Computed values

At the SevenNet-l3i5 (machine-learned potential) level, Ti4Cr [I4/m] shows an elastic stiffness c44 of 0.93 GPa, a VRH Poisson's ratio of 0.467, an aggregate compressional wave velocity V_P of 4.822 km/s, a polycrystalline shear wave velocity of 1.199 km/s and an elastic-constant Debye temperature T_D of 162.0 K.

At the r²SCAN level, scheelite-type yttrium orthovanadate [I4_1/a, No. 88] shows an elastic stiffness c44 of 61.83 GPa, a maximum phonon frequency at Γ (simulation cell) of 846.6 1/cm, a VRH Poisson's ratio of 0.317, an aggregate compressional wave velocity V_P of 7.116 km/s, a polycrystalline shear wave velocity of 3.682 km/s and an elastic-constant Debye temperature T_D of 538.5 K. In the lab, YVO4 (I41/amd) shows a Poisson's ratio of 0.33 (single crystal, Nd-doped).